First-principles data

crystal	symmetry	system	functional	WF [eV]	experiment
WMnB	Fmmm, #69	(111) surface	r²SCAN	4.13	-
LuTaRu4Sn2	I41/amd	(110) surface	r²SCAN	4.21	-
Re3Al	Pm-3n	(211) surface	PBEsol	4.81	-
TiMoAl6	P4/mmm, #123	(112) surface	r²SCAN	4.36	-
Y2Co3Ru	R-3m, #166	(10-11) surface	r²SCAN	2.76	-
Mn2RuO6	P42/mnm, #136	(110) surface	r²SCAN	6.52	-
Ni5Pt2	C2/m, #12	(001) surface	r²SCAN	4.82	-
FeIr2B	P63/mmc, #194	(10-10) surface	r²SCAN	5.27	-
MnGa	Pmma	(001) surface	r²SCAN	4.78	-
D019 Mn3Ge	-	(0001) surface	r²SCAN	4.20	-
YCoC	P42/mmc, #131	(101) surface	PBEsol	3.11	-
Re3B	R-3c, #167	(10-14) surface	r²SCAN	4.66	-
WRe	Fd-3m, #227	(331) surface	r²SCAN	4.62	-
Co5AlSi2	R-3m, #166	(01-18) surface	r²SCAN	4.80	-
Zr2Nb4Mn7	R-3m, #166	(11-26) surface, spin-unpolarized	PBEsol	4.09	-
Ti6Mo2Ge	R-3	(02-21) surface	r²SCAN	3.64	-
Mn4ZnGa3	P4/mmm	(201) surface	r²SCAN	4.49	-
Mn2Fe5GaN8	I-4m2, #119	(100) surface	r²SCAN	4.70	-
Pt2Al3Si	P4/nmm	(100) surface	r²SCAN	4.64	-
MnFe3Al	P21/c, #14	(010) surface	r²SCAN	4.58	-
Ca2Mn2C3	C2/m, #12	(001) surface	r²SCAN	1.74	-
NaIn3	Pm-3m, #221	(211) surface	r²SCAN	3.44	-
SrRuO3	Pnma	(121) surface	r²SCAN	4.39	SrRuO3 (Pnma): work function 5.3 eV (approximate value)
Ir2FeGa	Fm-3m	(211) surface	r²SCAN	4.64	-
MgTiNi2	Fm-3m, #225	(331) surface, spin-unpolarized	r²SCAN	3.96	-
Fe3Al2B2	Cmmm	(061) surface	r²SCAN	4.67	-
Fe6Si2B	P-62m, #189	(10-11) surface	r²SCAN	4.14	-
Y6MnTe2	P-62m, #189	(10-10) surface	r²SCAN	2.95	-
TaCoAs2	Pnma, #62	(100) surface, spin-unpolarized	PBEsol	4.32	-
CoMn4FeN4	Cmmm, #65	(100) surface	r²SCAN	3.59	-
Ni3SiH	Pm-3m, #221	(211) surface, spin-unpolarized	r²SCAN	4.77	-
FeNiSi	Pnma, #62	(210) surface	r²SCAN	4.89	-